The Se-H pair (Se_As–H_i) in GaAs (charge +1, spin 1/2, about C3v symmetry, nucleus: Se with 1 H at 1.76 Å and 3 Ga at 2.52 to 2.53 Å, part of the defect and with the most spin) was studied in HSE (remark: this charge is never the stable one; the isotropic part lacks core polarization; in a test radical the isotropic part was over 25% off the all-electron value), where its principal ⁷⁷Se hyperfine value (smallest in size) equals 117 MHz, its principal ⁷⁷Se hyperfine value (middle in size) equals 117 MHz and its principal ⁷⁷Se hyperfine value (largest in size) equals 726 MHz.

Within HSE06 on r2SCAN+rVV10 geometries, polar orthorhombic (Pca21) HfO2 with Gd on 12.5% of the cation sites and compensating vacancies on 3.12% of the O sites ((001) film at -2% biaxial strain, one quasi-random Hf28Gd4O62 cell, uniform polarization reversal with the polar and spacer layers swapping roles) (remark: includes an atom's hop to another site; 4f levels left out) is found to have a calculated band gap (at the transition state) of 5.31 eV.

Within harmonic transition-state theory on RPBE//rev-vdW-DF2, the reaction SiN(CH3)2* + H* → HN(CH3)2* + Si* on Si/Ti-terminated Ti5Si3(0001) (remark: the program warned about an electronic state; the saddle is only one stage's, and another may be higher; a much lower path may exist; DFT didn't follow the whole path) is found to have a log10 of the forward rate constant in s⁻¹ (200 °C, per site at unit coverages) of -11.2, a log10 of the forward rate constant in s⁻¹ (300 °C, per site at unit coverages) of -6.9, a log10 of the forward rate constant in s⁻¹ (400 °C, per site at unit coverages) of -3.9 and a log10 of the backward rate constant in s⁻¹ (300 °C, per site at unit coverages) of 3.1.

Si3H8(ads) → SiH3SiH2SiH2(ads) + H(ads) on MoSi2(112) (tetragonal, Si termination, Br precoverage 6.5 nm⁻²) (1.24 nm² cell) was studied in harmonic transition-state theory on r2SCAN+rVV10//rev-vdW-DF2 (remark: the same calculation in rev-vdW-DF2 missed its lab check on clean surfaces' barriers; the surface itself rearranges; the layer rearranges into a higher form than its reference, and a lower one may exist; the layer has a lower arrangement that the search missed), where its log10 of the backward rate constant in s⁻¹ (300 °C, per site at unit coverages) equals 2.3.

Within r2SCAN ΔSCF on r2SCAN+rVV10 geometries, an F atom (in C5HF6O2; bonded to C; F-C 1.33 Å; one of 3 alike) of reacted hexafluoroacetylacetone (enol) (split into C5HF6O2 (on Ga and O) and H (on O)) on pristine β-Ga2O3(010) (coverage 0.73 per nm²) (remark: not checked against measurements; the surface is metastable, as it has a lower form; other products may be lower) is found to have a core-level F 1s binding-energy shift (relative to F bonded to C in gaseous Hhfac, a mean over 3 such atoms) of -0.32 eV, an initial-state part of the F 1s shift (relative to F bonded to C in gaseous Hhfac, a mean over 3 such atoms) of 0.63 eV and a final-state (screening) part of the F 1s shift (relative to F bonded to C in gaseous Hhfac, a mean over 3 such atoms) of -0.95 eV.

gaseous Hdmae (name: 2-dimethylaminoethanol) was studied in binary-encounter-Bethe (BEB) theory on G0W0 levels//ωB97X-D3(BJ) (remark: this method missed its lab check), where its peak total electron-impact ionization cross section equals 15.8 Å².

Within ωB97M-V/SMD//B3LYP-D4, the reaction of HCl with GeH(SiH3)2–OH (model compound for SiGe) that cleaves the Ge–O linkage in aqueous solution (3 further explicit waters, etchant at 1 mol/L, its parts already together, associative path) (remark: this method missed its lab check; no saddle was found, so a constrained structure stands in for it) is found to have a Gibbs energy of the second transition state relative to the separated reactants (Ge-O breaks, 25 °C) of -11.4 kJ/mol.

Within r²SCAN, O-deficient orthorhombic Pca2_1 ZrO2 with uncompensated vacancies on 1.56% of the O sites ((111) film at -2% biaxial strain, Zr32O63 cell, lowest unconstrained path found for polarization reversal in 32 formula units) (remark: not checked against measurements; a path that begins at a vacancy wasn't tried) is found to have a switching barrier of 26.3 meV per formula unit.

Within r2SCAN-D4/SMD//B3LYP-D4, water-induced Si–O bond scission in aqueous Si(OH)2F-OSiH3 (a molecular model of SiO2) (4 further explicit waters, in pure water, associative path) (remark: this method missed its lab check) is found to have a Gibbs energy of the fourth transition state relative to the separated reactants (Si-O breaks, 25 °C) of 49.1 kJ/mol and a Gibbs energy of the product complex relative to the separated reactants (25 °C) of 16.8 kJ/mol.

Within HSE06 on r2SCAN geometries, a Zn atom (bonded to 4 O; 3.70 Å from the defect) at an O vacancy with one H 2.3 Å away (charge -1; as H on metal; the missing O was bonded to 1 Ga and 3 Zn; the metals nearest to the vacant site are Zn at 1.3 Å, Ga at 1.5 Å, Zn at 2.0 Å, Zn at 2.4 Å and Zn at 3.5 Å) in amorphous Ga-Zn-O with Ga:Zn = 1:5 (remark: such values missed their lab check; a learned potential made the glass; metals trap two of the electrons, and in HSE06 such forms are almost never as stable as charge +1) is found to have a quadrupole coupling C_Q of ⁶⁷Zn of 22.4 MHz.

CH3C(CH)CH2* dissociating to CH3CCH2* + CH* on Al/Cu-terminated η2 CuAl(001) in the b < c < a axis convention was studied in harmonic transition-state theory on rev-vdW-DF2 (remark: this method missed its lab check on barriers), where its log10 of the forward rate constant in s⁻¹ (200 °C) equals -11.3, its log10 of the forward rate constant in s⁻¹ (300 °C) equals -7.1, its log10 of the forward rate constant in s⁻¹ (400 °C) equals -4.2 and its log10 of the backward rate constant in s⁻¹ (300 °C, per site at unit coverages) equals -0.4.

the product complex of the gas-phase ligand exchange Pt(MeCp)(CH3)3 + SiH(CH3)3 → PtH(MeCp)(CH3)2 + Si(CH3)4 (singlet) was studied in ωB97X-D3(BJ), where its Pt-C distance (bond that the reaction breaks) equals 4.24 Å, its Pt-C Mayer bond order (bond that the reaction breaks) equals 0.00, its Si-H distance (bond that the reaction breaks) equals 3.58 Å, its Si-H Mayer bond order (bond that the reaction breaks) equals 0.00, its Pt-H distance (bond that the reaction forms) equals 1.54 Å and its Pt-H Mayer bond order (bond that the reaction forms) equals 0.87.